1. Zr₂PS₂ (R3̄m), C on the S site (CS), on 1 of 14 sublattice sites: SOGGA11 (remark: doubtful: it includes the strain energy of another functional's geometry) substitution energy 3.0 eV
2. Pb₂SnS₂Se (P1), Cl on the Se site (ClSe) (next to 3 Pb and 3 Sn), on 1 of 6 sublattice sites: SCAN+rVV10 (remark: doubtful: it includes the strain energy of another functional's geometry) substitution energy -0.3 eV
3. Ti₂ZnN MAX phase, S on the N site (SN), on 1 of 8 sublattice sites: MACE-MPA-0 (machine-learned potential) substitution energy 2.6 eV
4. scandium aluminate perovskite (Pnma), Te on the Al site (TeAl), on 1 of 8 sublattice sites: r2SCAN meta-GGA substitution energy 11.6 eV
5. TaTe₄ (tantalum tetratelluride) (C2/c), Pd on the Ta site (PdTa), on 1 of 6 sublattice sites: WC (remark: doubtful: it includes the strain energy of another functional's geometry) substitution energy 1.9 eV
6. stannite-type Cu₂HgSiTe₄, Mo on the Cu site (MoCu), on 1 of 8 sublattice sites: HSE06 hybrid DFT (remark: doubtful) substitution energy 3.3 eV
7. La-Y-In compound LaY₄In₅ (P4/mmm), Sc on the Y site (ScY) (site 1 of 2), on 1 of 16 sublattice sites: r2SCAN meta-GGA substitution energy 0.3 eV
8. Pt6AgSn (P4/mmm), Li substituting for Ag, 1 in 4: PET-MAD-S 1.6 (machine-learned potential) substitution energy -1.5 eV
9. Ge₅Te₆ (C2/m), In on the Ge site (InGe) (site 2 of 3), on 1 of 15 sublattice sites: HSE06 hybrid DFT (remark: doubtful: it includes the strain energy of another functional's geometry) substitution energy -0.8 eV
10. B11 TiAu (P4/nmm), Ge on the Au site (GeAu), on 1 of 16 sublattice sites: TM (remark: doubtful: it includes the strain energy of another functional's geometry) substitution energy 0.1 eV
11. ordered Si₀.₅Ge₀.₅ (R3), Mg on the Si site (MgSi) (site 3 of 4), on 1 of 24 sublattice sites: MACE-MPA-0 (machine-learned potential) substitution energy 0.9 eV
12. Co₂AlSi₂ (cobalt aluminum silicide) (P3̄m1), Mo on the Co site (MoCo), on 1 of 12 sublattice sites: HSE06 hybrid DFT substitution energy 2.5 eV
13. hexagonal close-packed nickel, Mn substitutional (MnNi), on 1 of 36 sublattice sites: r2SCAN meta-GGA substitution energy -0.8 eV
14. chalcopyrite silver gallium sulfide (I4̄2d), Cr on the Ag site (CrAg), on 1 of 8 sublattice sites: N12 (remark: doubtful: it includes the strain energy of another functional's geometry) substitution energy 1.3 eV
15. KP2BiS6 (P21), Br substituting for S (site 2 of 6), 1 in 24: r2SCAN+rVV10 (remark: doubtful: it includes the strain energy of another functional's geometry) substitution energy 0.8 eV
16. Ga₃Al₂N₄P (Cm), Sn on the Ga site (SnGa) (next to 4 N), on 1 of 9 sublattice sites: PET-OMat-S (machine-learned potential) substitution energy 2.5 eV
17. BaPb2C2O6F2 (R-3m), In substituting for Pb, 1 in 8: PBEsol+D3 (remark: doubtful: it includes the strain energy of another functional's geometry) substitution energy 1.1 eV
18. Cu₃AsS₄ (I4̄2m), Zn on the As site (ZnAs), on 1 of 5 sublattice sites: SOGGA (remark: doubtful: it includes the strain energy of another functional's geometry) substitution energy -0.8 eV
19. Au-Al compound Au₇Al₅ (C2/m), Pd on the Au site (PdAu) (next to 4 Al and 9 Au), on 1 of 21 sublattice sites: r2SCAN meta-GGA substitution energy -0.9 eV
20. Al7N4P3 (Cm), Se substituting for P (site 3 of 3), 1 in 6: MACE-MPA-0 (machine-learned potential) substitution energy -0.2 eV
21. Cd5SeTe4 (I-4m2), As substituting for Te (site 2 of 2), 1 in 12: r2SCAN meta-GGA substitution energy 1.7 eV
22. In₆GaSb₇ (indium gallium antimonide) (C2/m), Sn on the In site (SnIn) (site 1 of 3), on 1 of 18 sublattice sites: DFT (PBEsol) substitution energy -0.1 eV
23. HfCoSi (P4/nmm), Ni substituting for Co, 1 in 8: HSE06 hybrid DFT (remark: doubtful: it includes the strain energy of another functional's geometry) substitution energy -0.4 eV
24. MAX-phase Ti₂GaC, Tl on the Ga site (TlGa), on 1 of 8 sublattice sites: DFT-LDA (remark: doubtful: it includes the strain energy of another functional's geometry) substitution energy 0.7 eV